{"formula": "V2CN", "sg": "P4/mmm", "case": "(110) surface, 4.1 Å film", "xc": "MACE-MPA-0 (machine-learned potential)", "surface energy [J/m²]": 1.30}
{"formula": "vacancy-ordered double perovskite Rb2SnBr6(111) surface", "case": "12.7 Å slab", "xc": "LDA", "remark": "doubtful: it includes the strain energy of another functional's geometry", "surface energy [J/m²]": 0.09}
{"formula": "pilsenite (Bi4Te3)", "sg": "R-3m", "case": "(11-20) surface, 11.1 Å film", "xc": "MACE-MPA-0 (machine-learned potential)", "surface energy [J/m²]": 0.35}
{"formula": "AgAl", "sg": "R-3m", "case": "(10-11) surface, 10.2 Å film", "xc": "r2SCAN", "remark": "doubtful: it includes the strain energy of another functional's geometry", "surface energy [J/m²]": 0.91}
{"formula": "ordered Cd0.5Zn0.5O(11-20) surface", "sg": "P3m1", "case": "6.8 Å slab", "xc": "r2SCAN", "surface energy [J/m²]": 0.83}
{"formula": "delta-HfN(110) surface", "case": "9.6 Å slab", "xc": "PBE", "surface energy [J/m²]": 2.61}
{"formula": "HfTaC2", "sg": "R-3m", "case": "(11-20) surface, 8.0 Å film", "xc": "PBEsol", "surface energy [J/m²]": 3.74}
{"formula": "MgZn5O6(100) surface", "sg": "C2", "case": "4.8 Å slab", "xc": "MACE-MPA-0 (machine-learned potential)", "surface energy [J/m²]": 0.99}
{"formula": "ThAg2(11-20) surface", "sg": "P6/mmm", "case": "9.6 Å slab", "xc": "PET-MAD-S 1.6 (machine-learned potential)", "surface energy [J/m²]": 1.30}
{"formula": "AlCu(11-20) surface", "sg": "P-6m2", "case": "11.0 Å slab", "xc": "LDA", "remark": "doubtful: it includes the strain energy of another functional's geometry", "surface energy [J/m²]": 1.25}
{"formula": "ordered In0.5Al0.5P0.5As0.5(11-20) surface", "sg": "R3m", "case": "4.1 Å slab", "xc": "revPBE", "remark": "doubtful: it includes the strain energy of another functional's geometry", "surface energy [J/m²]": 0.37}
{"formula": "ordered In0.5Ga0.25Al0.25N(11-20) surface", "sg": "P3m1", "case": "8.4 Å slab", "xc": "LDA", "remark": "doubtful: it includes the strain energy of another functional's geometry", "surface energy [J/m²]": 1.55}
{"formula": "CuAl7", "sg": "Cmmm", "case": "(010) surface, 5.8 Å film", "xc": "EAM (force field)", "surface energy [J/m²]": 1.08}
{"formula": "RuPdSi4(11-20) surface", "sg": "R-3m", "case": "4.0 Å slab", "xc": "AM05", "remark": "doubtful: it includes the strain energy of another functional's geometry", "surface energy [J/m²]": 1.25}
{"formula": "MgNi2Ga", "sg": "Fm-3m", "case": "(110) surface, 6.2 Å film", "xc": "r2SCAN", "surface energy [J/m²]": 1.37}
{"formula": "Rh", "sg": "Fm-3m", "case": "(311) surface, 6.8 Å film", "xc": "PET-MAD-S 1.6 (machine-learned potential)", "surface energy [J/m²]": 2.60}
{"formula": "ordered Zr0.5Ti0.5O2(001) surface", "sg": "P2_1", "case": "15.4 Å slab", "xc": "r2SCAN+rVV10", "remark": "doubtful: it includes the strain energy of another functional's geometry", "surface energy [J/m²]": 2.67}
{"formula": "LaY3O6(11-20) surface", "sg": "P3m1", "case": "5.6 Å slab", "xc": "r2SCAN", "surface energy [J/m²]": 1.44}
{"formula": "NiCo2Si6", "sg": "P-3m1", "case": "(11-20) surface, 7.5 Å film", "xc": "BLYP", "remark": "doubtful: it includes the strain energy of another functional's geometry", "surface energy [J/m²]": 0.87}
{"formula": "Li2MnO2", "sg": "P-3m1", "case": "(0001) surface, 20.9 Å film", "xc": "PBE+U", "remark": "doubtful: it includes the strain energy of another functional's geometry", "surface energy [J/m²]": 0.38}
{"formula": "HfMoAs4(010) surface", "sg": "Cm", "case": "8.4 Å slab", "xc": "PBEsol", "surface energy [J/m²]": 1.66}
{"formula": "GaSe(10-10) surface", "sg": "P6_3/mmc", "case": "6.5 Å slab", "xc": "LDA", "remark": "doubtful: it includes the strain energy of another functional's geometry", "surface energy [J/m²]": 0.49}
{"formula": "wurtzite AlN", "sg": "P63mc", "case": "(10-10) surface, 5.4 Å film", "xc": "PET-MAD-S 1.6 (machine-learned potential)", "surface energy [J/m²]": 2.21}
{"formula": "CdZn4S5", "sg": "I-4m2", "case": "(100) surface, 7.8 Å film", "xc": "Stillinger-Weber (force field)", "surface energy [J/m²]": 1.12}
{"formula": "Nb3Te4(0001) surface", "sg": "P6_3/m", "case": "9.1 Å slab", "xc": "r2SCAN", "remark": "doubtful: it includes the strain energy of another functional's geometry", "surface energy [J/m²]": 0.88}
{"formula": "Ba5P4(100) surface", "sg": "Pnma", "case": "8.3 Å slab", "xc": "r2SCAN", "remark": "doubtful: it includes the strain energy of another functional's geometry", "surface energy [J/m²]": 0.54}
{"formula": "NiAs-type CrSe(10-10) surface", "case": "6.5 Å slab", "xc": "CHGNet 0.3.0 (machine-learned potential)", "remark": "not the ground state", "surface energy [J/m²]": 0.25}
{"formula": "TiVO4(010) surface", "sg": "Cmmm", "case": "9.9 Å slab", "xc": "PBE", "surface energy [J/m²]": 0.35}
{"formula": "PbSrNb2O6(100) surface", "sg": "I-42m", "case": "8.6 Å slab", "xc": "r2SCAN", "remark": "doubtful: it includes the strain energy of another functional's geometry", "surface energy [J/m²]": 1.18}
{"formula": "CoAuPb4", "sg": "I422", "case": "(100) surface, 13.8 Å film", "xc": "LDA", "surface energy [J/m²]": 0.45}
{"formula": "monoclinic GaAlO3", "sg": "C2/m", "case": "(001) surface, 11.1 Å film", "xc": "SevenNet-l3i5 (machine-learned potential)", "surface energy [J/m²]": 1.13}
{"formula": "WGeSi", "sg": "Cmcm", "case": "(100) surface, 4.6 Å film", "xc": "PBEsol", "surface energy [J/m²]": 2.14}